{"formula": "IGZO (InGaZnO4)", "sg": "P2/m, #10", "case": "nearest-neighbor Zn(Ga)–N(O) pair, Ga and Zn ordered in rows, charge +1, spin 1/2, on the O site with 2 Ga and 2 Zn at a mean 1.99 Å, about Cs symmetry, nucleus: In with 5 O at 2.10 to 2.17 Å, 4.1 Å from the atom with the most spin, mean of 2 alike", "xc": "HSE06", "remark": "this charge is never the stable one; the isotropic part lacks core polarization", "smallest-magnitude principal component of the indium-115 hyperfine interaction [MHz]": -5.32, "indium-115 hyperfine tensor eigenvalue with the second-largest absolute value [MHz]": -7.22, "¹¹⁵In HFC tensor principal value of greatest magnitude [MHz]": -7.31}
{"formula": "bixbyite indium sesquioxide", "sg": "Ia-3, #206", "case": "Zn(In), charge 0, spin 1/2, on the In site with 6 O at a mean 2.19 Å, about C2 symmetry, nucleus: In with 6 O at 2.17 to 2.22 Å, 4.69 Å from the atom with the most spin, mean of 2 alike", "xc": "HSE06", "remark": "a lower, rearranged state exists; the isotropic part lacks core polarization", "smallest-magnitude principal component of the indium-115 hyperfine interaction [MHz]": -10.3, "indium-115 hyperfine tensor eigenvalue with the second-largest absolute value [MHz]": -11.0, "¹¹⁵In HFC tensor principal value of greatest magnitude [MHz]": -11.1}
{"formula": "zinc blende indium(III) phosphide", "sg": "F-43m, #216", "case": "In(i), charge +2, spin 1/2, about Td symmetry, nucleus: In with 4 P at 2.62 Å and 6 In at 3.14 Å, part of the defect and with the most spin", "xc": "HSE06", "remark": "the isotropic part lacks core polarization", "smallest-magnitude principal component of the indium-115 hyperfine interaction [MHz]": 6933, "indium-115 hyperfine tensor eigenvalue with the second-largest absolute value [MHz]": 6933, "¹¹⁵In HFC tensor principal value of greatest magnitude [MHz]": 6933}